According to r2SCAN, Ag at the Σ13 (510)[001] symmetric tilt grain boundary in fcc Cu (one solute atom per 0.98 nm²) (remark: only its sign was checked against measurements) has a Rice-Wang change in the work of separation per solute atom (negative if embrittling) (solute left where the cleavage finds it) of 0.17 eV and a change in the work of separation per area (solute left where the cleavage finds it) of 0.03 J/m².
At the r2SCAN level, S at the Σ5 (210)[001] symmetric tilt grain boundary in bcc Mo (one solute atom per 0.89 nm²) (remark: only its sign was checked against measurements) shows a Rice-Wang change in the work of separation per solute atom (negative if embrittling) (solute left where the cleavage finds it) of -1.77 eV and a change in the work of separation per area (solute left where the cleavage finds it) of -0.32 J/m².